Computed values

Q: What does evGW0@r2SCAN give for Ga5P4Sb (R3m)?
A: The calculated lowest direct bandgap is 0.973 eV.

Task: estimate the rev-vdW-DF2 result for Rb2CdF2I2 (I4/mmm) (ε_biax = -1.5% in the (001) plane, all other strains zero).
Answer: calculated lowest direct bandgap 2.211 eV